Simulation summary

## tetragonal Ag2AlBS4(110) surface (space group I-4), S termination above AgAl, from the bulk band edges
HSE results
ionization energy: 6.51 eV

## tetragonal Be4Te3Se (space group P-4m2), native Be interstitial
DD-RSH-CAM results
remark: further charges may be stable
transition level above valence band (+2/+1): 1.49 eV
transition level below conduction band (+2/+1): 1.42 eV
transition level above valence band (+1/0): 1.98 eV
transition level below conduction band (+1/0): 0.93 eV

## Cu2Zn0.25Mn0.75SiS4 (space group Pmn21), disordered solid solution
HSE results
calculated band gap: 2.80 eV

## monoclinic PdGeS3 (space group C2/m), Ge antisite on the S site, Wyckoff 4i, x = 0.42, y = 0, z = 0.71, growth conditions giving the defect its lowest formation energy
r²SCAN+rVV10 with HSE06 band edges results
remark: further charges may be stable
formation energy with Fermi level at valence band top (charge +2): 1.10 eV
formation energy with Fermi level at valence band top (charge +1): 1.72 eV
formation energy with Fermi level at valence band top (charge 0): 2.42 eV
formation energy with Fermi level at valence band top (charge -1): 4.07 eV
formation energy with Fermi level at valence band top (charge -2): 5.96 eV